Simulation summary

[RPBE//r2SCAN+rVV10] Cl-terminated (-111) surface of monoclinic HfO2 with 9.2 Cl atoms per nm², reaction Hf* + 4 Cl* + 2 CH3COOH(g) → Hf vacancy + HfCl2(CH3COO)2(g) + 2 HCl(g) at a top Hf atom (originally bonded to 4 O and 3 Cl), A = 1.31 nm² per surface cell (remark: r2SCAN+rVV10 missed its lab check on which materials etch; includes the strain of a crowded layer; may include a rearrangement of the surface): overall reaction energy per atom removed = -2.20 eV
[rev-vdW-DF2//r2SCAN+rVV10] HBr adsorbed on fluorinated anatase TiO2(001), with 4.7 terminal F per nm², coverage 0.78 per nm², intact (remark: not checked against measurements; the real surface's reconstruction is left out): energy of adsorption, negative when adsorption is favorable = -0.30 eV